Simulation summary

NbSi3C2Ge2 (Amm2) (at 10 GPa) was studied in DFT (PBEsol), where its a-axis lattice constant equals 3.590 Å, its cell length b equals 5.959 Å, its c-axis length equals 10.88 Å, its mass density equals 4.946 g/cc, its average distance from each atom to its closest neighbor equals 1.993 Å and its shortest Ge nearest-neighbour distance equals 2.336 Å.

Within DFT (PBE), Cd1 Co1 Er4 (F-43m) is found to have an a-axis lattice constant of 13.30 Å.

Within PBE+U, Eu1 In6 Ni3 (Pmmn) is found to have an a-axis lattice constant of 4.404 Å, a cell length b of 7.653 Å and a c-axis length of 12.25 Å.

Within DFT (PBEsol), Ge1 Si1 V1 Zr1 (Pmm2) (external pressure of 10 GPa) is found to have an a-axis lattice constant of 3.563 Å, a cell length b of 7.178 Å, a c-axis length of 4.701 Å, a mass density of 6.710 g/cc, an average distance from each atom to its closest neighbor of 2.518 Å and a shortest Ge nearest-neighbour distance of 2.471 Å.

Cl1 H1 Li2 (R-3m) (+1% uniaxial deformation along [1-100]) was studied in DFT (PBEsol), where its a-axis lattice constant equals 3.349 Å, its c-axis length equals 15.92 Å, its mass density equals 1.633 g/cc, its average distance from each atom to its closest neighbor equals 2.282 Å, its shortest H nearest-neighbour distance equals 2.230 Å and its longest H–neighbour distance in the first coordination sphere equals 2.284 Å.

BN (F-43m) (at 3 GPa) was studied in DFT (r2SCAN), where its a-axis lattice constant equals 3.601 Å, its mass density equals 3.531 g/cc, its average distance from each atom to its closest neighbor equals 1.559 Å, its shortest B nearest-neighbour distance equals 1.559 Å, its longest B–neighbour distance in the first coordination sphere equals 1.559 Å and its relative volume variation equals -0.752 %. Measurements on BN (cubic (borazon), F-43m) at ambient pressure find a density of 3.45 g/cm³ (single crystal). Measurements on BN (zincblende, F-43m) at ambient pressure find a = 3.611 Å.

Within DFT (PBEsol), hexagonal diamond Sn is found to have an a-axis lattice constant of 4.612 Å, a c-axis length of 7.576 Å, a mass density of 5.651 g/cc, an average distance from each atom to its closest neighbor of 2.826 Å, a shortest Sn nearest-neighbour distance of 2.826 Å and a longest Sn–neighbour distance in the first coordination sphere of 2.840 Å. In the lab, Sn (white tin, I41/amd) shows a density of 7.29 g/cm³ (288 K).

L10 CoPd (nonmagnetic calculation) was studied in DFT (PBE), where its a-axis lattice constant equals 2.674 Å, its c-axis length equals 3.618 Å, its mass density equals 10.62 g/cc and its average distance from each atom to its closest neighbor equals 2.617 Å.

Hf1 Si6 Ti4 Zr5 (Amm2) (+2% (001) biaxial strain) was studied in DFT (PBE), where its a-axis lattice constant equals 5.428 Å, its cell length b equals 13.75 Å, its c-axis length equals 7.719 Å, its mass density equals 5.735 g/cc, its average distance from each atom to its closest neighbor equals 2.711 Å and its shortest Si nearest-neighbour distance equals 2.701 Å.

Mo1 S3 Se1 W1 (P3m1) (-3.6% uniaxial deformation along [0001]) was studied in PBE+D3(BJ), where its a-axis lattice constant equals 3.188 Å, its c-axis length equals 23.65 Å, its mass density equals 7.257 g/cc, its average distance from each atom to its closest neighbor equals 2.422 Å, its shortest W nearest-neighbour distance equals 2.402 Å and its longest W–neighbour distance in the first coordination sphere equals 2.522 Å.

Br4 Eu3 F4 Sr1 (P4mm) was studied in PBE+U, where its a-axis lattice constant equals 4.247 Å and its c-axis length equals 15.04 Å.

Within DFT (PBEsol), Ni1 Pt1 Si1 (P63/mmc) (external pressure of 2.5 GPa) is found to have an a-axis lattice constant of 3.968 Å, a c-axis length of 5.398 Å, a mass density of 12.71 g/cc, an average distance from each atom to its closest neighbor of 2.414 Å, a shortest Ni nearest-neighbour distance of 2.291 Å and a longest Ni–neighbour distance in the first coordination sphere of 2.291 Å.

Ag1 Cu1 Ga2 Se4 (I-4) (-1% (001) biaxial strain) was studied in DFT (PBE), where its a-axis lattice constant equals 5.783 Å, its c-axis length equals 11.49 Å, its mass density equals 5.418 g/cc, its average distance from each atom to its closest neighbor equals 2.472 Å, its shortest Se nearest-neighbour distance equals 2.444 Å and its longest Se–neighbour distance in the first coordination sphere equals 2.623 Å.

A nanosheet of Se4 Sn1 V1 (+1% in-plane uniaxial strain perpendicular to the shortest lattice vector) was studied in DFT (PBEsol), where its a-axis lattice constant equals 3.471 Å, its cell length b equals 6.631 Å, its average distance from each atom to its closest neighbor equals 2.527 Å, its thickness excluding van der Waals radii equals 3.104 Å, its shortest Se nearest-neighbour distance equals 2.478 Å and its longest Se–neighbour distance in the first coordination sphere equals 2.731 Å.

Within DFT (PBEsol), Ba2 La1 O6 Sb1 (C2/m) (external pressure of 6 GPa) is found to have an a-axis lattice constant of 10.37 Å, a cell length b of 5.974 Å, a c-axis length of 6.070 Å, a mass density of 6.834 g/cc, an average distance from each atom to its closest neighbor of 2.159 Å and a shortest La nearest-neighbour distance of 2.309 Å.

Within DFT (r2SCAN), Hf1 O6 Pb2 Ti1 (P4/mmm) (external pressure of 9 GPa) is found to have an a-axis lattice constant of 3.994 Å, a c-axis length of 7.907 Å, a mass density of 9.698 g/cc, an average distance from each atom to its closest neighbor of 2.115 Å, a shortest Ti nearest-neighbour distance of 1.889 Å and a longest Ti–neighbour distance in the first coordination sphere of 1.997 Å.